gaseous CaCl, name: calcium monochloride
functional: ωB97X-D3(BJ)
Hirshfeld charge on the Ca atom: 0.44 e
Hirshfeld charge on the Cl atom: -0.44 e
Hirshfeld spin population on the Ca atom: 0.98
Hirshfeld spin population on the Cl atom: 0.02

gaseous CaO, name: calcium monoxide
functional: ωB97X-D3(BJ)
Hirshfeld charge on the Ca atom: 0.78 e
Hirshfeld charge on the O atom: -0.78 e

gaseous Ca(O2CH)2⁺, doublet, rearranged, cation of: bis(formato)calcium
functional: ωB97X-D3(BJ)
Hirshfeld charge on the Ca atom: 1.08 e
Hirshfeld spin population on the Ca atom: 0.00

gaseous CaI, name: calcium monoiodide
functional: ωB97X-D3(BJ)
Hirshfeld charge on the Ca atom: 0.38 e
Hirshfeld charge on the I atom: -0.38 e
Hirshfeld spin population on the Ca atom: 0.96
Hirshfeld spin population on the I atom: 0.04

gaseous CaMe⁻, singlet, anion of: methylcalcium
functional: ωB97X-D3(BJ)
Hirshfeld charge on the Ca atom: -0.44 e
Hirshfeld charge on the methyl ligand: -0.56 e